DFT results

triclinic Cu$_{2}$Ba$_{2}$F$_{7}$ (P-1) was studied in DFT (r2SCAN), where its saturation magnetization equals 0.062 T.
cubic AuAg$_{7}$ (Fm-3m) was studied in DFT (r2SCAN), where its 4d orbital population per Ag atom (occupied states) equals 9.9, its Ag 4d-band center vs. E$_{F}$ (occupied states) equals -4.76 eV, its 5d orbital population per Au atom (occupied states) equals 9.8 and its Au 5d-band center vs. E$_{F}$ (occupied states) equals -4.34 eV.
Chevrel phase Mo$_{6}$LiSe$_{8}$ (R-3) was studied in DFT (r2SCAN), where its interband ε$_{2}$ at 0.5 eV equals 25, its interband ε$_{2}$ at 0.75 eV equals 9.5, its interband ε$_{2}$ at 1 eV equals 5.5, its interband ε$_{2}$ at 1.25 eV equals 4.8, its interband ε$_{2}$ at 1.5 eV equals 3.0 and its interband ε$_{2}$ at 2 eV equals 9.5.
LiAgGa2Se4 (I-4) was studied in r²SCAN+SOC, where its split-off energy Δ$_{so}$ equals 0.26 eV, its SOC-induced valence-band spin splitting equals 11 meV, its spin-splitting coefficient α$_{VB}$ equals 0.24 eV Å and its spin splitting Δ$_{CB}$ equals 0.00 meV.
Within DFT (r2SCAN), tetragonal Sn$_{2}$Ni$_{4}$Y (I4/mcm) is found to have a 4d orbital population per Y atom (occupied states) of 2.1, an Y 4d-band center vs. E$_{F}$ (occupied states) of -2.63 eV, a 3d orbital population per Ni atom (occupied states) of 8.9, a Ni 3d-band center vs. E$_{F}$ (occupied states) of -1.83 eV, a 5s orbital population per Sn atom (occupied states) of 1.4 and a Sn 5s-band center vs. E$_{F}$ (occupied states) of -8.40 eV.
Within DFT (r2SCAN), CeMgNi4 (F-43m) is found to have a shear modulus G of 59.2 GPa, a modulus of elasticity in tension of 155 GPa, a Poisson ratio (ν) of 0.31, a calculated density of 7.86 g cm⁻³, a B of 138 GPa and a universal anisotropy of 0.34.
WMo3Se2S6 (P-6m2) was studied in r²SCAN+rVV10, where its mean atomic volume equals 18.7 Å³ per atom.
Within r²SCAN+rVV10, Ba2NiPd (R3m) is found to have a 5p orbital population per Ba atom (occupied states) of 6.0, a Ba 5p-band center vs. E$_{F}$ (occupied states) of -14.07 eV, a 3d orbital population per Ni atom (occupied states) of 9.1, a Ni 3d-band center vs. E$_{F}$ (occupied states) of -1.32 eV, a 4d orbital population per Pd atom (occupied states) of 9.5 and a Pd 4d-band center vs. E$_{F}$ (occupied states) of -3.23 eV.
Within DFT (r2SCAN), orthorhombic GaTi$_{3}$B$_{4}$ (Pmmm) is found to have a D(E$_{F}$) of 0.29 per eV per atom.
Within r²SCAN+U, Ag3MnI2F6 (C2/m) is found to have a 2p orbital population per F atom (occupied states) of 5.6 and a F 2p-band center vs. E$_{F}$ (occupied states) of -3.92 eV.
Within DFT (r2SCAN), cubic Ru$_{2}$FeNb (Fm-3m) is found to have a calculated band gap of 0.00 eV.
Within r²SCAN+rVV10, orthorhombic PuAgBa$_{2}$S$_{5}$ (Cmc2$_{1}$) is found to have an average partial charge on silver by Bader partitioning of 0.40 e, an average partial charge on barium by Bader partitioning of 1.48 e, an average partial charge on plutonium by Bader partitioning of 1.93 e and an average partial charge on sulfur by Bader partitioning of -1.06 e.
monoclinic Ba$_{6}$As$_{2}$NBr$_{3}$ (C2/m) was studied in r²SCAN+rVV10, where its electron mass 3° off the [101] direction equals 0.52 mₑ, its electron mass parallel to the b-axis equals 0.62 mₑ and its electron effective mass along [10−1] equals 0.70 mₑ.
MnPtAl (P63/mmc) was studied in DFT (r2SCAN), where its lightness (L*) equals 79, its redness (a*) equals 0.00, its color parameter b* equals 6 and its CIELAB chroma equals 6.
Within DFT (r2SCAN), tetragonal VPtO$_{4}$ (I4$_{1}$md) is found to have a magnitude of m$_{s}$(V) with SOC of 0.84 μ_B.
La3Fe2Ge2N3 (I4/mmm) was studied in DFT (r2SCAN), where its N_5d(E$_{F}$) of La in states/(eV·La atom) equals 0.23, its N_4f(E$_{F}$) of La in states/(eV·La atom) equals 0.035, its N_3d(E$_{F}$) of Fe in states/(eV·Fe atom) equals 0.62, its N_4s(E$_{F}$) of Ge in states/(eV·Ge atom) equals 0.019, its N_4p(E$_{F}$) of Ge in states/(eV·Ge atom) equals 0.23 and its N_2p(E$_{F}$) of N in states/(eV·N atom) equals 0.044.
Within r²SCAN+rVV10, monoclinic Cu$_{5}$SbCl$_{12}$ (C2/m) is found to have an energy above the convex hull of 47 meV atom⁻¹, a cohesive energy (E$_{coh}$) of 2.98 eV atom⁻¹, a calculated density of 3.62 g cm⁻³ and an energy of formation including the spin-orbit interaction of -0.805 eV atom⁻¹.
Within DFT (r2SCAN), hexagonal Al$_{3}$Ga$_{6}$Co$_{2}$Ba (P6/mmm) is found to have a bulk modulus B$_{0}$ of 87 GPa.
tetragonal GaInYLa (P4mm) was studied in DFT (r2SCAN), where its Re(ε) at 633 nm equals -4.0 and its ε″(633 nm) equals 26.
Within r²SCAN+rVV10, orthorhombic ZnLaCsTe$_{3}$ (Cmcm) is found to have an electron density-of-states effective mass of 0.87 mₑ, an effective density of states in the conduction band at 300 K of 2.1e+19 cm^-3, an energy separation to the next conduction band of 0.16 eV, a hole mass of 0.67 mₑ, a hole density-of-states effective mass of 1.2 mₑ and a valence-band effective DOS at 300 K of 3.3e+19 cm^-3.
orthorhombic SnMnMg (Pnma) was studied in DFT (r2SCAN), where its average partial charge on magnesium by Bader partitioning equals 1.54 e, its average partial charge on manganese by Bader partitioning equals 0.26 e and its average partial charge on tin by Bader partitioning equals -1.80 e.
Within DFT (r2SCAN), tetragonal PtRhW$_{2}$ (P4/mmm) is found to have a mean atomic volume of 14.9 Å³ per atom.
Within DFT (r2SCAN), cubic GaMn$_{4}$Hf (F-43m) is found to have a mean local plus induced spin moment per Mn atom of 2.53 μ_B.
tetragonal Au$_{4}$MgSr$_{2}$Ge$_{3}$ (P-4m2) was studied in DFT (r2SCAN), where its mean atomic volume equals 21.7 Å³ per atom.
monoclinic InPd$_{8}$P$_{2}$ (C2/m) was studied in DFT (r2SCAN), where its lightness (L*) equals 79, its redness (a*) equals 0.00, its color parameter b* equals 4 and its CIELAB chroma equals 4.
Rb2MnFeH6 (P-3m1) was studied in r²SCAN+SOC, where its orbital magnetic moment of manganese with spins along c equals -0.005 μ_B, its orbital magnetic moment of iron with spins along c equals 0.005 μ_B, its orbital moment per Mn atom (M ∥ a) equals 0.006 μ_B and its orbital moment per Fe atom (M ∥ a) equals 0.009 μ_B.
Within DFT (r2SCAN), orthorhombic SnCoLu (Pnma) is found to have a magnitude of the Co quadrupole coupling constant of 41.9 MHz, a max. NQR freq. (Co) of 8.64 MHz, a principal EFG component V$_{zz}$ at the Sn site of 6.37 ×10²¹ V/m² and a η of the EFG at Sn of 0.41.
Ca3Cu2Zn3 (Cmcm) was studied in DFT (r2SCAN), where its ρλ along the worst axis equals 33.0 ×10⁻¹⁶ Ω m².
Within DFT (r2SCAN), cubic HoB$_{12}$ (Fm-3m) is found to have a bulk modulus B$_{0}$ of 225 GPa.
Within DFT (r2SCAN), orthorhombic Mn$_{4}$Zr$_{3}$Si$_{4}$ (Immm) (remark: metallic, and in good metals electrons carry most of the heat) is found to have a bulk modulus divided by modulus of rigidity of 1.26, a v$_{l}$ of 6.60 km/s, a transverse elastic wave velocity v$_{t}$ of 4.10 km/s, a mean sound speed of 4.51 km/s, a Debye temperature (Θ$_{D}$) of 538 K and a minimum phonon thermal conductivity of 1.3 W/m-K.
monoclinic AuPd$_{8}$Se$_{2}$ (Cm) was studied in DFT (r2SCAN), where its heat of formation equals -0.12 eV atom⁻¹.
Hf3Rh2Ir (P-3m1) was studied in DFT (r2SCAN), where its width of the photon-energy range with hyperbolic dispersion equals 0.00 eV and its average interband ε₂ between 800 and 2500 nm equals 32.